1. zinc blende Al0.83Sc0.17N with In on 4.17% of the cation sites, stress-free, one quasi-random Al38Sc8In2N48 cell: LDA (remark: not checked against measurements) energy referenced to the wurtzite polymorph 64.9 meV per formula unit
2. a-SiO$_2$ with an OH site density of 4.1 sites/nm², reaction [C4H7O2]* + Mo(CO)6 → [C4H7O2]Mo(CO)5* + CO at a full inhibitor layer of butanoic acid (bound by nPrCOOH + OH* → C4H7O2* + H2O; 3.4 per nm²), 1.45 nm² cell: HSE06-D3(BJ)//r2SCAN+rVV10 (remark: not checked against measurements; an unconfirmed saddle; one patch of a glass that a learned potential made; the slab has a lower form) transition-state energy relative to the separated reactants 0.46 eV, surface reaction barrier starting from the adsorbed state 1.04 eV
3. bare NiAl (110) substrate, C atom (in C5O5W; bonded to O and W; one of 4 alike) of reacted W(CO)6 (split into C5O5W (on Al and Ni) and CO (on Ni)), coverage 1.08 per nm²: r2SCAN ΔSCF on r2SCAN+rVV10 geometries (remark: its lab check passed, but had no case like this; other products may be lower) carbon 1s electron binding energy below the Fermi level after calibration against a single experimental peak 285.99 eV
4. the gas-phase dissociation MoHCl2 → MoHCl + Cl: CCSD(T)//ωB97X-D3(BJ) (remark: not checked against measurements) bond strength (BDE, 0 K) 3.92 eV
5. SiCl(CH$_3$)$_3$ + N$_2$H$_4$ → Si(CH$_3$)$_3$(NHNH$_2$) + HCl protolysis transition state in the gas phase, singlet path: ωB97X-D3(BJ) d(Si–Cl) of the breaking bond 2.39 Å, Mayer bond order of the scissile silicon–chlorine bond 0.69, d(H–N) of the breaking bond 1.02 Å, Mayer bond order of the scissile hydrogen–nitrogen bond 0.93, forming Si–N bond length 2.01 Å, Mayer bond order of the developing silicon–nitrogen bond 0.70
6. formation of Mo(NH)I$_4$* and H* from Mo(NH$_2$)I$_4$* on the Mo/N-terminated β-Mo$_2$N(001) slab: rev-vdW-DF2 breaking N-H bond distance at the TS 1.50 Å, magnitude of the imaginary vibrational wavenumber at the saddle point, slab kept rigid 1194 cm-1, net Bader charge on the adsorbate in the activated complex -1.23 e, zero-point energy correction to the forward activation energy -0.24 eV
7. (001)-oriented TiO$_2$/GeO$_2$ superlattice in the rutile structure, 7 and 1 cation planes in turn, stress-free, space group C2/m, the ideal rutile cell's axes a ≤ b, single domain at 0 K and fixed strain: PBEsol (remark: the same calculation in r2SCAN+rVV10 missed its lab check; undoped rutile TiO2 comes out much too soft) mean static dielectric constant ε$_0$ 191, total (electronic + ionic) out-of-plane dielectric constant 215, ε$_a$(0) 179, b-axis static dielectric constant 179, static permittivity ε$_c$ 215
8. SiMe3(NMe2) adsorbed on amorphous Al2O3 with 7.2 F per nm², coverage 0.90 per nm², intact: RPBE-D3//r2SCAN+rVV10 (remark: not checked against measurements; one small patch, and a learned potential made the glass; the surface is metastable, as it has a lower form; a bond of the surface opens) adsorption energy, negative when adsorption is favourable -1.83 eV
9. bare RuAl (110) substrate, surface Ru atom (bonded to 6 Al and 4 Ru, and to Si and Cl of the adsorbate; 0.2 Å above the adsorbate-free surface's top heavy atom; one of 2 alike) beside reacted Si2Cl6 (split into Cl3Si2 (on Ru) and 3 × Cl (on Al and Ru)), coverage 1.00 per nm²: RPBE ΔSCF on r2SCAN+rVV10 geometries (remark: its lab check passed, but had no case like this; other products may be lower) ΔBE(Ru 3d5/2) vs. the substrate peak 0.35 eV
10. TiN(111), with a full layer of O in the places of the next N, and H on one O in three, carrying the product of Mo(CO)6 → Mo(CO)5* + CO, reaction Mo(CO)5* + H2 → MoH(CO)5* + H* (with that H on an atom that held the fragment), 0.93 nm² cell: RPBE//r2SCAN+rVV10 (remark: not checked against measurements; the precursor's own reaction is doubtful; the saddle may be that of another motion) surface reaction barrier starting from the adsorbed state 0.27 eV, transition-state energy relative to the separated reactants 0.31 eV
11. clean CoSi$_2$(111) surface with Si–Co–Si trilayer termination, N atom (bonded to 2 C and Si, and to Si of the surface; one of 2 alike) of intact adsorbed SiH2(NMe2)2, coverage 0.91 per nm²: r2SCAN ΔSCF on r2SCAN+rVV10 geometries (remark: its lab check passed, but had no case like this; partly dissociated, with a bond stretched by over 18%) nitrogen 1s electron binding energy below the Fermi level after calibration against a single experimental peak 398.68 eV
12. a-Ga$_2$O$_3$, O atom (neighbours Ga at 1.84 Å (which has 4 O), Ga at 1.84 Å (4 O), Ga at 2.00 Å (5 O)), defect-free, quenched sample 4, 1 eV broadening, energy scale calibrated to ZnO's measured peak: r2SCAN with half a core hole (remark: such values missed their lab check; a learned potential made the glass) O K-edge XANES onset energy at σ = 0.25 Mb 532.96 eV, absorption-weighted mean photon energy ⟨E⟩ at the O K edge from 528 to 548 eV 539.44 eV, energy position of peak 1 of 3 in the O K-edge X-ray absorption near-edge structure 535.0 eV, position of the 2nd of 3 oxygen K-edge absorption peaks 536.9 eV, E$_{peak}$ (O K-edge absorption, peak 3 of 3) 539.6 eV